Computed values

With r²SCAN+rVV10, we obtain for a surface Ge atom (bonded to 3 Ge, and to C of the adsorbate; 0.5 Å below the adsorbate-free surface's top heavy atom) beside intact adsorbed hexafluoroacetylacetone (enol) on clean Ge(100)-p(2×2) surface with asymmetric dimers (coverage 0.78 × 10¹⁴ cm⁻²) a smallest bond length d(Ge–Ge) of 2.45 Å, a max. Ge-Ge bond distance of 2.48 Å and a d(Ge–C_ads) of 2.06 Å.